Computed values

We ran B2GP-PLYP-D3(BJ)//ωB97X-D3(BJ) on gaseous TaCl2Br (name: bromodichlorotantalum) (remark: not checked against measurements; a ground state's spin is unsure; spin-contaminated) and found that its vertical electron affinity (VEA) is 1.34 eV.
We ran B2GP-PLYP-D3(BJ)//ωB97X-D3(BJ) on gaseous MoCp(NO) (name: (cyclopentadienyl)(nitrosyl)molybdenum) (remark: not checked against measurements; a ground state's spin is unsure; spin-contaminated) and found that its vertical electron affinity (VEA) is 1.12 eV and its EA (adiabatic) is 1.45 eV.